Crystal  Symmetry  Case  Functional  Remark  Result
SnCdSeTe  Pmm2  -  PET-MAD-S 1.6 (machine-learned potential)  -  formation energy -0.43 eV/atom
RuFe6  C2/m  -  PBEsol  -  net magnetization 2.01 μB per atom
Zn3HgSe4  Pm  -1% biaxial strain in the (010) plane  PBEsol  -  directional harmonic mean hole mass ⟨1/m_h*⟩⁻¹ 0.150 m0; E_strain 1.624 meV atom⁻¹; mean in-plane stress (negative in compression) -1.012 GPa
TiNiGe half-Heusler  -  -  r2SCAN  -  atomic volume 14.8 Å³/atom
bcc indium  -  -  PBE+D3  doubtful: it includes the strain energy of another functional's geometry  relative energy vs. the I-43m polymorph 5.22 meV atom⁻¹
CdB4Si  Pmmm, #47  -  LDA  doubtful: it includes the strain energy of another functional's geometry  formation energy 0.55 eV/atom
C3Si  P3m1  -  r2SCAN  -  calculated lowest direct bandgap 3.693 eV
YFe3Al9  C2/m  -  PBE  -  formation energy -0.39 eV/atom
ScAlN2  P3m1  -2.4% uniaxial strain along [11-20]  GW (G0W0@PBEsol)  -  calculated E_g 4.28 eV
orthorhombic ZnSb  Pbca  at 4 GPa  PBEsol  -  largest Sb–ligand distance in the first coordination shell 2.804 Å; dilatation ΔV/V -5.897 %
ordered In0.875Al0.125N  Pm, #6  +1% isotropic strain within the (001) plane  HSE06  -  calculated E_g 1.02 eV
InGaAl2N4  P3m1  +0.5% uniaxial strain along [1-100]  HSE06@PBE  -  calculated E_g 2.40 eV
CrCoNi2B4  Pm, #6  +0.75% isotropic strain within the (001) plane  PBE  -  largest Cr–ligand distance in the first coordination shell 2.197 Å; strain perpendicular to the (001) plane -0.901 %
ordered In0.5Al0.5P0.5Sb0.5  Pmm2, #25  at the lattice parameters of InGaPSb  PBE  -  mean nearest-neighbor separation 2.556 Å; Al-site bond length averaged over the 4 nearest neighbours 2.567 Å
alpha-alane (AlH3)  -  +2% uniaxial deformation along [0001]  LDA  -  E_strain 1.122 meV atom⁻¹; uniaxial stress (+ tensile, − compressive) 2.325 GPa
Ta2W3VC6  Cm, #8  -3% equibiaxial strain in (010), other strain components zero  r2SCAN  -  electronic density of states near the Fermi level (within about 0.4 eV) 0.484 states/eV per atom; E_strain 52.68 meV atom⁻¹; mean in-plane stress (negative in compression) -28.05 GPa
Cd2GeZnSe4  Amm2, #38  6 GPa  PBE+D3(BJ)  -  atomic volume 20.0 Å³/atom
Cs2HgGeCl6  Amm2  +1.5% uniaxial strain along [001], other dimensions held  PET-OMAD-S (machine-learned potential)  -  E_strain 0.636 meV atom⁻¹; uniaxial stress (+ tensile, − compressive) 0.439 GPa
GeSi3C3Sn  R3m  +0.5% uniaxial strain along [1-100]  GFN1-xTB (tight binding)  -  electronic density of states near the Fermi level (within about 0.2 eV) 0.112 states/eV per atom
YAlTaNbO8  P2  +2% uniaxial strain along [010], other dimensions held  PBEsol  -  calculated E_g 3.31 eV
ZrTi3Si4  Cc  +0.75% biaxial strain in the (001) plane  PBE  -  cell parameter a 7.428 Å; unit-cell edge length b 13.45 Å; lattice parameter c 6.291 Å; mass density 4.546 g/cm^3; mean nearest-neighbor separation 2.510 Å; minimum distance from Ti to its nearest neighbors 2.588 Å
AlB7N8  P-6m2, #187  2 GPa  PBE+D3(BJ)  -  atomic volume 9.3 Å³/atom
TiSnSSe3  -  sheet, +2% uniaxial strain along a shortest lattice vector, other dimensions held  PBE  -  E_vac − E_F 5.74 eV
La2ScAlO6  I4/m, #87  -  PBE  -  calculated E_g 3.55 eV
cubic LAO  -  -  PBE  -  CBM effective mass 0.59 m0
ordered Hf0.5Zr0.5O2  Cmmm, #65  +1.5% isotropic strain within the (001) plane  PBEsol  -  lowest zone-center optical phonon frequency (negative if imaginary) 110.7 cm^-1; average high-frequency dielectric constant 4.914; orientationally averaged refractive index in the long-wavelength limit 2.217
ordered Cd0.5Mg0.5Te0.875Se0.125  P3m1, #156  -  PET-OMat-S (machine-learned potential)  -  bulk modulus B_0 36 GPa
rock-salt zirconium mononitride  Fm-3m, #225  +2% isotropic strain within the (001) plane  PBE  -  electronic density of states near the Fermi level (within about 0.2 eV) 0.351 states/eV per atom; average Fermi velocity 9.622 10⁵ m/s; E_strain 16.55 meV atom⁻¹; mean in-plane stress (negative in compression) 10.49 GPa
tetragonal PTO  P4mm, #99  -  PBE  doubtful: it relaxed to a cell whose proportions differ from the given one's by over 8%  relative energy vs. the I4/m polymorph -1.82 meV atom⁻¹
ordered Rb0.5Li0.5Ta0.5Nb0.5O3  R3m, #160  -  revPBE  -  calculated lowest direct bandgap 2.808 eV
Heusler ScCu2In  -  -  PET-OMat-S (machine-learned potential)  -  bulk modulus B_0 96 GPa
Mn2SbP2  P6_3/mmc, #194  -  rev-vdW-DF2  -  mass density 6.261 g/cm^3; mean nearest-neighbor separation 2.371 Å; cell parameter a 3.191 Å; lattice parameter c 17.66 Å; Mn-site bond length averaged over the 3 nearest neighbours 2.284 Å